W₂CuAl₅ (space group P4/mmm), neutral Al_Cu, supercell size: 32 atoms / r²SCAN / mean outward relaxation of the nearest neighbours around the defect: 0.022 Å / maximum host-atom displacement Δr_max: 0.062 Å